an O vacancy with added H near the interface of amorphous Al2O3 on amorphous InGaZn4O7, 0.4 Å into the amorphous Al2O3 from interface 2 by HSE06 hybrid DFT (remark: one site in one model; the passivant doesn't stay bonded at the defect) → net magnetic moment (spin only) in charge state +3 0.00 μB, nearest-neighbor distance of the H atom, to O, charge state +3 0.968 Å, IAO-based partial atomic charge on H at total charge +3 0.39 e
gaseous MoCl3(OEt), name: trichloro(ethoxo)molybdenum by ωB97X-D3(BJ) → largest angle subtended at Mo by Cl and O 116 °
amorphous indium-zinc oxide (1:2 In:Zn), Zn atom (bonded to 4 O; 2.47 Å from the defect) at an O vacancy holding two H (charge +2; as one H on metal and a hydroxyl; the missing O was bonded to 2 In and 2 Zn; nearest metals Zn at 2.0 Å, In at 2.1 Å, In at 2.6 Å, Zn at 3.0 Å and Zn at 3.0 Å) by r2SCAN meta-GGA (remark: such values missed their lab check; a learned potential made the glass) → ⁶⁷Zn quadrupolar coupling constant C_Q 33.9 MHz, asymmetry parameter η of the electric field gradient tensor 0.36
P_Al substitution at the Σ3 (112)[1-10] STGB in CsCl-type NiAl, areal solute density 4.98 atoms/nm² by r²SCAN + Landauer transport (remark: this method missed its lab check on pure metals' clean boundaries; may not be converged) → added area-specific resistance vs. the undoped boundary 0.283 fΩ m², specific resistance 0.574 fΩ m², mean electron reflectivity 37.5 %, Landauer conductance per unit area 0.6540 ×10¹⁵ S/m²
N on O's site in amorphous In2O3, at an O site originally bonded to In at 2.06 Å, In at 2.08 Å, In at 2.19 Å, In at 2.24 Å by HSE06 hybrid DFT (remark: a learned potential made the glass; not checked against measurements, and a related check on crystals missed; a single hole may be bound too weakly; one site in one model) → E<sub>CBM</sub> - E(0/+) 0.33 eV, E<sub>CBM</sub> - E(-/0) 0.72 eV, E(0/+) - E<sub>VBM</sub> 1.77 eV, E(-/0) - E<sub>VBM</sub> 1.38 eV
hydroxylated m-HfO<sub>2</sub>(-111) with terminal and bridging OH coverages of 2.3 and 2.3 nm⁻², O atom (bonded to C and Si) of intact adsorbed SiPh(OMe)3, 0.76 nm⁻² coverage by PBEsol ΔSCF on r²SCAN+rVV10 geometries (remark: not checked against measurements) → core-level O 1s binding-energy shift (relative to O bonded to C and Si in gaseous SiPh(OMe)3) -1.24 eV
Si vacancy on Si-terminated W5Si3-type W5Si3(101), most stable of the surface-atom displacements tried in the original surface cell by RPBE (remark: the same calculation in r2SCAN missed its lab check on pure metals' adatoms; a lower path may exist; a lower form of the defect may exist; uses lower magnetic states in which it wasn't relaxed) → migration energy perpendicular to [-1-11] 2.21 eV, sum of formation and migration energies for diffusion across [-1-11], stoichiometric composition at 300 °C 2.72 eV
α-quartz SiO2 [P3221], interstitial N, charge 0, spin 1/2, about C1 symmetry, nucleus: O with 1 N at 1.31 Å, part of the defect and with the most spin by PBEsol on HSE06 geometries → isotropic ¹⁷O HFCC -18.9 MHz, ¹⁷O dipolar hyperfine coupling T (A∥ = a<sub>iso</sub> + 2T) -89.6 MHz, ¹⁷O NQCC 14.2 MHz, spin density integrated over the atom's Voronoi cell 0.532 electrons
gaseous GeCl3(SMe), name: trichloro(methanethiolato)germane by binary-encounter-Bethe (BEB) theory on Hartree-Fock orbitals with an ωB97M-V threshold (remark: not checked against measurements) → ⟨σ<sub>ion</sub> v⟩ for Maxwellian electrons at kT_e = 2 eV 3.2e-16 m³/s, ⟨σ<sub>ion</sub> v⟩ for Maxwellian electrons at kT_e = 3 eV 3e-15 m³/s, ⟨σ<sub>ion</sub> v⟩ for Maxwellian electrons at kT_e = 5 eV 2.2e-14 m³/s, ⟨σ<sub>ion</sub> v⟩ for Maxwellian electrons at kT_e = 10 eV 1.2e-13 m³/s
Al<sub>2</sub>O<sub>3</sub> glass, reaction Al-O + H2O → Al-OH + H-O of one molecule with one Al-O bond, at a typical 1.78 Å bond making Al–O–Al angles of 129° and 136°, target Al bonded to 5 O, leaving O to 3 Al by r²SCAN+rVV10 (remark: this method missed its lab check on reaction energies; a learned potential made the glass; other bonds change too; the search is unsure in glasses with a metal; the attacked bond doesn't fully break) → Δ<sub>r</sub>G at 25 °C and gas partial pressures of 1 bar each 0.92 eV, Δ<sub>r</sub>G at 400 °C and gas partial pressures of 1 bar each 1.61 eV, Δ<sub>r</sub>G at 900 °C and gas partial pressures of 1 bar each 2.51 eV
an O vacancy with added N near the interface of amorphous Al2O3 on amorphous InGaZnO4, 0.6 Å into the amorphous Al2O3 from interface 1 by HSE06 hybrid DFT (remark: one site in one model; the glass itself may hold the carrier; includes a wider rearrangement of the stack; this method missed its lab check) → ε(+2/0) − E<sub>VBM</sub>, a-InGaZnO<sub>4</sub> 1.84 eV, ε(+2/-1) − E<sub>VBM</sub>, a-InGaZnO<sub>4</sub> 1.77 eV
HCHO(ads) on clean Rh(111), molecular adsorption, coverage 1.01 nm⁻² by r²SCAN+rVV10 (remark: this method missed its lab check) → electronic adsorption energy ΔE<sub>ads</sub>, exothermic negative -1.38 eV
β-Si<sub>3</sub>N<sub>4</sub> [P6<sub>3</sub>/m], As<sub>N</sub> center, charge -3, spin 1/2, on the N site with 3 Si at a mean 1.74 Å, about C1 symmetry, nucleus: Si with 3 N at 1.80 to 1.98 Å and 1 As at 2.28 Å, 2.28 Å from the atom with the most spin by r²SCAN on HSE06 geometries (remark: this charge is never the stable one; the isotropic part lacks core polarization) → ²⁹Si Fermi contact term -159 MHz, ²⁹Si anisotropic hyperfine parameter b (with A∥ = a + 2b) -13.5 MHz
ligand-loss step Al(CH<sub>3</sub>CH(CH<sub>2</sub>)CH<sub>3</sub>)3Cl(ad) → Al(CH<sub>3</sub>CH(CH<sub>2</sub>)CH<sub>3</sub>)2Cl(ad) + CH<sub>3</sub>CH(CH<sub>2</sub>)CH<sub>3</sub>(ad) on the Al-terminated Al<sub>3</sub>Ti(110) slab by harmonic transition-state theory on rev-vdW-DF2 (remark: this method missed its lab check on barriers; no saddle, as the path falls straight to the products) → base-10 logarithm of the forward reaction rate constant in s⁻¹ at 200 °C 9.3, base-10 logarithm of the forward reaction rate constant in s⁻¹ at 300 °C 9.9, base-10 logarithm of the forward reaction rate constant in s⁻¹ at 400 °C 10.4, base-10 logarithm of the per-site reverse rate constant in s⁻¹ at 300 °C and unit coverages 6.6
Σ11 (77-1)/(-5-57)[1-10] asymmetric tilt grain boundary in fcc Cu by LAK + Landauer transport (remark: the same calculation in r2SCAN missed its lab check; a lower structure may exist; may depend on the cell's size) → specific resistance 0.192 fΩ m², mean electron reflectivity seen from the (77-1) grain 19.9 %, mean electron reflectivity seen from the (-5-57) grain 16.1 %, Landauer conductance per unit area 0.9358 ×10¹⁵ S/m²
reaction Co(acac)3* → Co(acac)2* + acac* on Al/Co-terminated CoAl(110), acac: acetylacetonate by rev-vdW-DF2 (remark: this method puts whole depositions too far uphill) → Δ<sub>r</sub>E for separately adsorbed species -1.60 eV
N dangling bond (backed by three Ga) near the interface of Al<sub>2</sub>O<sub>3</sub> on Al<sub>0.25</sub>Ga<sub>0.75</sub>N(0001), 1.0 Å into the Al0.25Ga0.75N from interface 2, the N face, (000-1), of Al0.25Ga0.75N against Al2O3, total charge +1, reaction: among the atoms of N-H + H on an anion, a step that breaks N-H and O-H and forms N-H and O-H by r2SCAN meta-GGA (remark: one path at one site in one model; not checked against measurements) → ΔE = E<sub>final</sub> − E<sub>initial</sub> 0.00 eV
gas-phase reaction Os(CO)3 → Os(CO)2 + CO by PBE0-D3(BJ) → Os-C bond distance to the departing ligand in the reactant complex 1.913 Å, total bond order to the leaving ligand (Wiberg-Mayer analysis) 1.02, inverse compliance constant of the breaking bond 299 N/m, q<sub>Bader</sub>(leaving ligand) in the reactant -0.24 e, ΔE<sub>elec</sub> for dissociation into unrelaxed fragments 294 kJ mol⁻¹
amorphous gallium-zinc oxide (1:1 Ga:Zn), O atom (bonded to 2 Ga and 1 Zn at 1.85 to 1.95 Å) (the lower in coupling of 2 such), pristine structure from quench run 1 by HSE06 on r²SCAN geometries (remark: such values missed their lab check; a learned potential made the glass) → oxygen-17 quadrupolar coupling C_Q -3.22 MHz
a-In–Ga–Zn–O with cation ratio In:Ga:Zn = 4:2:3, Zn atom (bonded to 4 O at 1.87 to 2.05 Å), pristine structure from quench run 2 by r²SCAN with semicore states (remark: such values missed their lab check; a learned potential made the glass) → ⁶⁷Zn quadrupolar coupling constant C_Q 22.5 MHz
reaction Ti(CH3CH(CH3)O)4(NH2)* → Ti(CH3CH(CH3)O)3(NH2)* + CH3CH(CH3)O* on N/Ti-terminated TiN(100) by r²SCAN+rVV10//rev-vdW-DF2 (remark: this method puts whole depositions too far uphill) → Δ<sub>r</sub>E for separately adsorbed species 0.11 eV
clean Si(100)-p(2×2) surface with asymmetric dimers, N atom (bonded to 2 C and Si) of intact adsorbed SiH(NMe2)3, 0.85 nm⁻² coverage by PBEsol ΔSCF on r²SCAN+rVV10 geometries (remark: not checked against measurements; at best metastable, as a reacted form is lower) → N 1s XPS chemical shift vs. gas-phase SiH[N(CH3)2]3 (N bonded to 2 C and Si) 1.50 eV
3-hexyne adsorbed on bare θ-TaN(0001), ending in Ta, molecular adsorption, coverage 1.12 nm⁻² by vdW-DF2 (remark: the surface is metastable, as it has a lower form) → d<sub>min</sub>(C_ads-Ta_surf) 2.32 Å
β-IrSn<sub>4</sub>, r2SCAN-optimized geometry by DFT (PBEsol) → average carrier speed at the Fermi level 6.89 ×10⁵ m/s
reaction [MoO<sub>3</sub>F<sub>2</sub>(H<sub>2</sub>O)]²⁻ + HF ⇌ [MoO<sub>2</sub>F<sub>3</sub>(OH)]²⁻ + H<sub>2</sub>O in aqueous solution by r²SCAN-D4/SMD//B3LYP-D4 with no outer waters (remark: not checked against measurements, and ωB97M-V/SMD's mean absolute error on binding constants is 8.1 log units) → logarithmic equilibrium constant log K at 25 °C 7.5
a-In–Ga–Zn–O with cation ratio In:Ga:Zn = 2:1:3, O atom (neighbours Ga at 1.86 Å (which has 3 O), In at 2.14 Å (5 O), In at 2.16 Å (6 O); 2.9 Å from the defect) at an O vacancy (charge +1; the missing O was bonded to 1 In, 1 Ga and 2 Zn; nearest metals Ga at 1.8 Å, Zn at 2.2 Å, Zn at 2.3 Å, In at 2.5 Å and Zn at 3.5 Å) by LAK on r²SCAN geometries (remark: not checked against measurements; a learned potential made the glass; this form is never the stable one in HSE06) → ¹⁷O isotropic hyperfine coupling constant -40.8 MHz, principal value of A(¹⁷O) with the smallest magnitude -31.9 MHz, principal ¹⁷O hyperfine coupling constant of intermediate magnitude -32.6 MHz, largest-magnitude principal component of the oxygen-17 hyperfine interaction -58.0 MHz
Se_Mo in free-standing monolayer Janus 2H-MoSSe by r²SCAN+rVV10 (remark: such values missed their lab check) → E(0/+) - E<sub>VBM</sub> 0.10 eV, E<sub>CBM</sub> - E(0/+) 1.56 eV, defect level ε(+1/0) with respect to the vacuum level -5.78 eV, E(-/0) - E<sub>VBM</sub> 1.21 eV, E<sub>CBM</sub> - E(-/0) 0.46 eV, defect level ε(0/-1) with respect to the vacuum level -4.67 eV
clean (0001) facet of Ru, reaction SiH2(NEt2)2 → SiH2(NEt2)2* (between the inhibitors; SiH2(NEt2)2 = bis(diethylamino)silane) at a full inhibitor layer of (dimethylamino)trimethylsilane (bound by SiMe3(NMe2) → SiC5H14N* + ½ H2; 1.9 per nm²), 1.57 nm² surface unit cell, gas-phase pressure of 10 Pa by transition-state theory on rev-vdW-DF2//r²SCAN+rVV10 (remark: not checked against measurements; from a constrained structure, not a true saddle; other bonds change too; the inhibitors move aside, over an unknown barrier; the top may be a constrained point on the way into the layer; with estimated vibrations) → log10 of the net rate per site in s⁻¹ at 150 °C, ignoring competing reactions -7.0, log10 of the net rate per site in s⁻¹ at 250 °C, ignoring competing reactions -6.3, log10 of the net rate per site in s⁻¹ at 350 °C, ignoring competing reactions -5.9
gaseous FeBr(CO)3, name: bromotricarbonyliron by ωB97X-D3(BJ) (remark: a ground state's spin is unsure) → maximum C-Fe-C angle 173 °
2H-MoS<sub>2</sub> [P6<sub>3</sub>/mmc], Mg<sub>Mo</sub> center by HSE06 hybrid DFT (remark: a charge may not be stable; the carriers may be the host's own; a further charge may be stable) → lowest stable net charge -2 e
ligand exchange reaction [Pb(NH<sub>3</sub>)<sub>4</sub>(H<sub>2</sub>O)]²⁺ + NH<sub>3</sub> → [Pb(NH<sub>3</sub>)<sub>5</sub>]²⁺ + H<sub>2</sub>O in water by r²SCAN-D4/SMD//B3LYP-D4 with 12 explicit outer waters (remark: the same calculation in ωB97M-V/SMD missed its lab check; the method's mean absolute error on like measurements is 1.9 log units) → common logarithm of the equilibrium binding constant at 25 °C 1.3
gaseous Nb(SiHCl2)Cl4 by ωB97X-D3(BJ) → dipole moment 0.98 D